Computed values

Formula & Case & Functional & Remark & Result \\
\hline
bare α-Al2O3(0001) & surface Al atom (bonded to 3 O, and to Cl of the adsorbate; 0.5 Å above the adsorbate-free surface's top heavy atom) beside reacted SnCl4 (split into Cl3Sn (on Al and O) and Cl (on Al)), coverage 0.73 per nm² & HSE06 ΔSCF on r2SCAN+rVV10 geometries & its lab check passed, but had no case like this; its calibration, in a metal, may not carry over; other products may be lower & EB(Al 2p3/2) (adsorbate-free surface E_vac = 0, calibrated to one experimental line) 77.82 eV \\
bare NiAl(110) surface & surface Al atom (bonded to 6 Ni and 3 Al, and to F and S of the adsorbate; 0.1 Å above the adsorbate-free surface's top heavy atom) beside reacted SF4 (split into S (on Al and Ni), 2 × F (on Al and Ni) and 2 × F (on Al)), coverage 1.08 per nm² & r2SCAN ΔSCF on r2SCAN+rVV10 geometries & its lab check passed, but had no case like this; its calibration, in a metal, may not carry over; other products may be lower & Fermi-referenced Al 2p3/2 XPS binding energy calibrated to a single measured peak 73.31 eV \\
bare RuAl(110) surface & surface Al atom (bonded to 6 Ru and 3 Al, and to S of the adsorbate; level with the adsorbate-free surface's top heavy atom) beside reacted H2S (split into S (on Al and Ru) and 2 × H (on Ru)), coverage 1.00 per nm² & r2SCAN ΔSCF on r2SCAN+rVV10 geometries & its lab check passed, but had no case like this; its calibration, in a metal, may not carry over; other products may be lower & Fermi-referenced Al 2p3/2 XPS binding energy calibrated to a single measured peak 72.15 eV \\
bare AlN(10-10) surface & surface Al atom (bonded to 3 N, and to O of the adsorbate; 0.1 Å above the adsorbate-free surface's top heavy atom) beside reacted MeOH (split into CH3O (on Al) and H (on N)), coverage 1.08 per nm² & HSE06 ΔSCF on r2SCAN+rVV10 geometries & its lab check passed, but had no case like this; its calibration, in a metal, may not carry over; other products may be lower & EB(Al 2p3/2) (adsorbate-free surface E_vac = 0, calibrated to one experimental line) 77.74 eV \\
clean (111) surface of aluminum & surface Al atom (bonded to 3 Al, and to 2 F of the adsorbate; 1.3 Å above the adsorbate-free surface's top heavy atom) beside the adsorbed product of the step MoF6 → MoF5* + F*, coverage 0.91 per nm² & PBEsol ΔSCF on r2SCAN+rVV10 geometries & its lab check passed, but had no case like this; the product may have lower forms & Fermi-referenced Al 2p3/2 XPS binding energy calibrated to a single measured peak 73.85 eV; Al 2p3/2 CLS relative to the substrate component 1.20 eV \\